[r2SCAN+rVV10] perovskite SrZrO3 with 1 Y for Zr and 1 Ta for Zr in 8 formula units, lowest arrangement found, stress-free, space group P-1 (remark: not checked against measurements): mean Y–X distance (X = bonded atom) = 2.213 Å, minimum first-shell bond length R_min of Y = 2.194 Å, ECN of Y = 6, largest yttrium shift from the ideal position = 0.00 Å, largest oxygen shift from the ideal position = 0.55 Å